With a collision-limit estimate on PBE0-D3(BJ), we obtain for the gas-phase reaction GaH2(OMe) → GaH2 + OMe (remark: not checked against measurements) a log10(k∞,max/s⁻¹) at 200 °C of -22.9, a log10(k∞,max/s⁻¹) at 300 °C of -15.8 and a log10(k∞,max/s⁻¹) at 400 °C of -10.8.

Calculations on the gas-phase reaction GeHBr3 → GeBr3 + H with a collision-limit estimate on PBE0-D3(BJ) (remark: not checked against measurements) yield a log10(k∞,max/s⁻¹) at 200 °C of -15.9, a log10(k∞,max/s⁻¹) at 300 °C of -10.2 and a log10(k∞,max/s⁻¹) at 400 °C of -6.2.

Calculations on the gas-phase reaction InBr3(PH3) → InBr3 + PH3 with a collision-limit estimate on ωB97M-V//PBE0-D3(BJ) (remark: not checked against measurements) yield a log10(k∞,max/s⁻¹) at 200 °C of 10.4, a log10(k∞,max/s⁻¹) at 300 °C of 11.5 and a log10(k∞,max/s⁻¹) at 400 °C of 12.3.

With a collision-limit estimate on r2SCAN-D4//PBE0-D3(BJ), we obtain for the gas-phase reaction TaEt4 → TaEt3 + Et (remark: not checked against measurements; a ground state's spin is unsure) a log10(k∞,max/s⁻¹) at 200 °C of -9.9, a log10(k∞,max/s⁻¹) at 300 °C of -4.7 and a log10(k∞,max/s⁻¹) at 400 °C of -1.2.

Calculations on the gas-phase reaction Co(acac)2 → Co(acac) + acac (acac: acetylacetonato) with a collision-limit estimate on ωB97M-V//PBE0-D3(BJ) (remark: not checked against measurements) yield a log10(k∞,max/s⁻¹) at 200 °C of -27.6, a log10(k∞,max/s⁻¹) at 300 °C of -19.2 and a log10(k∞,max/s⁻¹) at 400 °C of -13.2.

With a collision-limit estimate on PBE0-D3(BJ), we obtain for the gas-phase reaction MoOF4 → MoOF3 + F (remark: not checked against measurements) a log10(k∞,max/s⁻¹) at 200 °C of -27.3, a log10(k∞,max/s⁻¹) at 300 °C of -19.3 and a log10(k∞,max/s⁻¹) at 400 °C of -13.7.

Calculations on the gas-phase reaction ScCl3(NH2Me) → ScCl3 + MeNH2 with a collision-limit estimate on PBE0-D3(BJ) (remark: not checked against measurements) yield a log10(k∞,max/s⁻¹) at 200 °C of -0.4, a log10(k∞,max/s⁻¹) at 300 °C of 2.8 and a log10(k∞,max/s⁻¹) at 400 °C of 5.0.

With a collision-limit estimate on PBE0-D3(BJ), we obtain for the gas-phase reaction W(CO)5(PF3) → W(CO)4(PF3) + CO (remark: not checked against measurements) a log10(k∞,max/s⁻¹) at 200 °C of -5.0, a log10(k∞,max/s⁻¹) at 300 °C of -1.1 and a log10(k∞,max/s⁻¹) at 400 °C of 1.7.

Calculations on the gas-phase reaction Pt(dmp)2 → Pt(dmp) + dmp (dmp: 3-dimethylaminopropyl) with a collision-limit estimate on r2SCAN-D4//PBE0-D3(BJ) (remark: not checked against measurements) yield a log10(k∞,max/s⁻¹) at 200 °C of -20.6, a log10(k∞,max/s⁻¹) at 300 °C of -13.0 and a log10(k∞,max/s⁻¹) at 400 °C of -7.6.

Calculations on the gas-phase reaction Ru(iPr-amd)2(CO)2 → Ru(iPr-amd)2(CO) + CO (iPr-amd: N,N'-diisopropylacetamidinato) with a collision-limit estimate on ωB97M(2)//PBE0-D3(BJ) (remark: not checked against measurements) yield a log10(k∞,max/s⁻¹) at 200 °C of -2.8, a log10(k∞,max/s⁻¹) at 300 °C of 1.0 and a log10(k∞,max/s⁻¹) at 400 °C of 3.6.

Calculations on the gas-phase reaction YCl3(NMe3) → YCl3 + NMe3 with a collision-limit estimate on PBE0-D3(BJ) (remark: not checked against measurements) yield a log10(k∞,max/s⁻¹) at 200 °C of 0.3, a log10(k∞,max/s⁻¹) at 300 °C of 3.5 and a log10(k∞,max/s⁻¹) at 400 °C of 5.7.

With a collision-limit estimate on r2SCAN-D4//PBE0-D3(BJ), we obtain for the gas-phase reaction SiCl3(NSi2H6) → SiCl3 + NSi2H6 (NSi2H6: disilylamido) (remark: not checked against measurements) a log10(k∞,max/s⁻¹) at 200 °C of -28.6, a log10(k∞,max/s⁻¹) at 300 °C of -20.1 and a log10(k∞,max/s⁻¹) at 400 °C of -14.2.

With a collision-limit estimate on PBE0-D3(BJ), we obtain for the gas-phase reaction InMe2(NEt2) → InMe2 + NEt2 (remark: not checked against measurements) a log10(k∞,max/s⁻¹) at 200 °C of -7.1, a log10(k∞,max/s⁻¹) at 300 °C of -2.4 and a log10(k∞,max/s⁻¹) at 400 °C of 0.9.

Calculations on the gas-phase reaction SnF4(thf) → SnF4 + THF (thf: tetrahydrofuran) with a collision-limit estimate on PBE0-D3(BJ) (remark: not checked against measurements) yield a log10(k∞,max/s⁻¹) at 200 °C of 7.7, a log10(k∞,max/s⁻¹) at 300 °C of 9.4 and a log10(k∞,max/s⁻¹) at 400 °C of 10.7.

Calculations on the gas-phase reaction Zr(tBu)(OMe)3 → Zr(OMe)3 + tBu with a collision-limit estimate on r2SCAN-D4//PBE0-D3(BJ) (remark: not checked against measurements) yield a log10(k∞,max/s⁻¹) at 200 °C of -4.1, a log10(k∞,max/s⁻¹) at 300 °C of 0.2 and a log10(k∞,max/s⁻¹) at 400 °C of 3.3.

With a collision-limit estimate on ωB97M-V//PBE0-D3(BJ), we obtain for the gas-phase reaction BCl2(hfac) → BCl2 + hfac (hfac: hexafluoroacetylacetonato) (remark: not checked against measurements) a log10(k∞,max/s⁻¹) at 200 °C of -38.5, a log10(k∞,max/s⁻¹) at 300 °C of -28.0 and a log10(k∞,max/s⁻¹) at 400 °C of -20.7.

Calculations on the gas-phase reaction MoO2Cl2(OMe2) → MoO2Cl2 + Me2O with a collision-limit estimate on ωB97M-V//PBE0-D3(BJ) (remark: not checked against measurements) yield a log10(k∞,max/s⁻¹) at 200 °C of 12.8.

With a collision-limit estimate on r2SCAN-D4//PBE0-D3(BJ), we obtain for the gas-phase reaction AuMe(thf) → AuMe + THF (thf: tetrahydrofuran) (remark: not checked against measurements) a log10(k∞,max/s⁻¹) at 200 °C of 7.9, a log10(k∞,max/s⁻¹) at 300 °C of 9.6 and a log10(k∞,max/s⁻¹) at 400 °C of 10.8.

Calculations on the gas-phase reaction LaCl3(thf) → LaCl3 + THF (thf: tetrahydrofuran) with a collision-limit estimate on ωB97M-V//PBE0-D3(BJ) (remark: not checked against measurements) yield a log10(k∞,max/s⁻¹) at 200 °C of 4.1, a log10(k∞,max/s⁻¹) at 300 °C of 6.6 and a log10(k∞,max/s⁻¹) at 400 °C of 8.4.

Calculations on the gas-phase reaction Zr(NMe2)3(SH) → Zr(NMe2)3 + SH with a collision-limit estimate on ωB97M(2)//PBE0-D3(BJ) (remark: not checked against measurements) yield a log10(k∞,max/s⁻¹) at 200 °C of -27.5, a log10(k∞,max/s⁻¹) at 300 °C of -19.7 and a log10(k∞,max/s⁻¹) at 400 °C of -14.2.

With a collision-limit estimate on ωB97M(2)//PBE0-D3(BJ), we obtain for the gas-phase reaction TiF4(NH2Me) → TiF4 + MeNH2 (remark: not checked against measurements) a log10(k∞,max/s⁻¹) at 200 °C of 7.9, a log10(k∞,max/s⁻¹) at 300 °C of 9.6 and a log10(k∞,max/s⁻¹) at 400 °C of 10.8.

With a collision-limit estimate on ωB97M(2)//PBE0-D3(BJ), we obtain for the gas-phase reaction Hf(CH2tBu)(NMe2)3 → Hf(NMe2)3 + CH2tBu (remark: not checked against measurements) a log10(k∞,max/s⁻¹) at 200 °C of -15.6, a log10(k∞,max/s⁻¹) at 300 °C of -9.3 and a log10(k∞,max/s⁻¹) at 400 °C of -4.9.

Calculations on the gas-phase reaction InCl3 → InCl2 + Cl with a collision-limit estimate on ωB97M-V//PBE0-D3(BJ) (remark: not checked against measurements) yield a log10(k∞,max/s⁻¹) at 200 °C of -22.7, a log10(k∞,max/s⁻¹) at 300 °C of -15.7 and a log10(k∞,max/s⁻¹) at 400 °C of -10.8.

With a collision-limit estimate on ωB97M-V//PBE0-D3(BJ), we obtain for the gas-phase reaction GeCl3(OPh) → GeCl3 + OPh (remark: not checked against measurements) a log10(k∞,max/s⁻¹) at 200 °C of -10.8, a log10(k∞,max/s⁻¹) at 300 °C of -5.4 and a log10(k∞,max/s⁻¹) at 400 °C of -1.7.

Calculations on the gas-phase reaction AsH2(iBu) → AsH2 + iBu with a collision-limit estimate on ωB97M-V//PBE0-D3(BJ) (remark: not checked against measurements) yield a log10(k∞,max/s⁻¹) at 200 °C of -8.9, a log10(k∞,max/s⁻¹) at 300 °C of -4.0 and a log10(k∞,max/s⁻¹) at 400 °C of -0.6.

Calculations on the gas-phase reaction WCl5(PH3) → WCl5 + PH3 with a collision-limit estimate on ωB97M-V//PBE0-D3(BJ) (remark: not checked against measurements; spin-orbit coupling is treated only roughly) yield a log10(k∞,max/s⁻¹) at 200 °C of 10.1, a log10(k∞,max/s⁻¹) at 300 °C of 11.2 and a log10(k∞,max/s⁻¹) at 400 °C of 12.0.

Calculations on the gas-phase reaction SnI → Sn + I with a collision-limit estimate on ωB97M(2)//PBE0-D3(BJ) (remark: not checked against measurements; spin-orbit coupling is treated only roughly) yield a log10(k∞,max/s⁻¹) at 200 °C of -14.0, a log10(k∞,max/s⁻¹) at 300 °C of -9.2 and a log10(k∞,max/s⁻¹) at 400 °C of -5.8.

Calculations on the gas-phase reaction TeMe(NEtMe) → TeMe + NEtMe with a collision-limit estimate on CCSD(T)//PBE0-D3(BJ) (remark: not checked against measurements; spin-orbit coupling is treated only roughly) yield a log10(k∞,max/s⁻¹) at 200 °C of -0.4, a log10(k∞,max/s⁻¹) at 300 °C of 2.9 and a log10(k∞,max/s⁻¹) at 400 °C of 5.3.

With a collision-limit estimate on CCSD(T)//PBE0-D3(BJ), we obtain for the gas-phase reaction Rh(allyl)(cod) → Rh(cod) + allyl (cod: 1,5-cyclooctadiene) (remark: not checked against measurements; the program warned about an electronic state) a log10(k∞,max/s⁻¹) at 200 °C of -16.3, a log10(k∞,max/s⁻¹) at 300 °C of -10.0 and a log10(k∞,max/s⁻¹) at 400 °C of -5.5.

Calculations on the gas-phase reaction PdCp2 → PdCp + Cp with a collision-limit estimate on PBE0-D3(BJ) (remark: not checked against measurements; a ground state's spin is unsure; a structure keeps a stray imaginary mode) yield a log10(k∞,max/s⁻¹) at 200 °C of -7.5, a log10(k∞,max/s⁻¹) at 300 °C of -2.7 and a log10(k∞,max/s⁻¹) at 400 °C of 0.7.

With a collision-limit estimate on PBE0-D3(BJ), we obtain for the gas-phase reaction Ni(CO)3(N2) → Ni(CO)2(N2) + CO (remark: not checked against measurements) a log10(k∞,max/s⁻¹) at 200 °C of 6.3, a log10(k∞,max/s⁻¹) at 300 °C of 8.3 and a log10(k∞,max/s⁻¹) at 400 °C of 9.7.

With a collision-limit estimate on ωB97M-V//PBE0-D3(BJ), we obtain for the gas-phase reaction Ta(CF3)Cl4 → TaCl4 + CF3 (remark: not checked against measurements) a log10(k∞,max/s⁻¹) at 200 °C of -2.7, a log10(k∞,max/s⁻¹) at 300 °C of 1.1 and a log10(k∞,max/s⁻¹) at 400 °C of 3.7.